Simulation summary

| Crystal | Symmetry | Method | Remark | ω_max(Γ) [cm⁻¹] |
|---|---|---|---|---|
| anti-Ruddlesden–Popper Ca4As2O | I4/mmm | r2SCANh | without LO-TO splitting | 432 |
| HgZr2O5 | Cmcm, #63 | HSE | without LO-TO splitting | 713 |
| AgAl3As2Te2 | P-4m2 | r²SCAN | without LO-TO splitting | 378 |
| ilmenite-type ZnTiO3 | R-3 | PBE0 | without LO-TO splitting | 721 |
| InNb3O9 | P21, #4 | r²SCAN | without LO-TO splitting | 958 |
| Zn3MnFe8O16 | P-4m2, #115 | r2SCAN+U | without LO-TO splitting | 657 |
| manganese orthotitanate (Mn2TiO4) | P4322, #95 | r2SCAN+U | without LO-TO splitting | 677 |
| NaInSe2 | I-42d, #122 | r2SCAN+rVV10 | without LO-TO splitting | 225 |